CuAlSeTe (Cc), (010) surface, 12.2 Å film by HISS → computed Eg 2.47 eV
HfZrNb2N4 (P3m1), (11-20) surface, 7.6 Å film by HSEsol → computed Eg 0.00 eV